Calculated properties

compound; case; method; remark; Ru 3d5/2 binding energy shift relative to the substrate peak [eV]; Ru 3d5/2 XPS shift due to initial-state effects, measured from the substrate's own peak [eV]; final-state relaxation term in BE(Ru 3d5/2) − BE(substrate Ru 3d5/2) [eV]
bare RuAl(110); "surface Ru atom (bonded to 6 Al and 4 Ru, and to N and Sn of the adsorbate; 0.2 Å above the adsorbate-free surface's top heavy atom; one of 2 alike) beside intact adsorbed Sn(NMe2)4, coverage 1.00 per nm²"; r2SCAN ΔSCF on r2SCAN+rVV10 geometries; "its lab check passed, but had no case like this; partly dissociated, with a bond stretched by over 18%; at best metastable, as a reacted form is lower"; 0.45; 0.54; -0.09